{"compound": "gallium nitride (GaN)", "space_group": "P63mc, No. 186", "system": "ordered Al-for-Ga substitution (1 per 4 Ga sites), wurtzite, charge-neutral Ga3AlN4 supercell, space group P3m1, Al occupying entire (0001) planes, uniaxial tension along [0001], other stress components relaxed", "method": "r²SCAN", "remark": "on a k-mesh that may miss the band edges", "theoretical band gap (from the highest filled to the lowest empty level, so zero if the guest adds carriers, at 0% tensile strain) [eV]": 2.77, "theoretical band gap (from the highest filled to the lowest empty level, so zero if the guest adds carriers, at 1% tensile strain) [eV]": 2.68, "theoretical band gap (from the highest filled to the lowest empty level, so zero if the guest adds carriers, at 2.5% tensile strain) [eV]": 2.52, "theoretical band gap (from the highest filled to the lowest empty level, so zero if the guest adds carriers, at 5% tensile strain) [eV]": 2.24, "theoretical band gap (from the highest filled to the lowest empty level, so zero if the guest adds carriers, at 7.5% tensile strain) [eV]": 1.94, "theoretical band gap (from the highest filled to the lowest empty level, so zero if the guest adds carriers, at 10% tensile strain) [eV]": 1.62}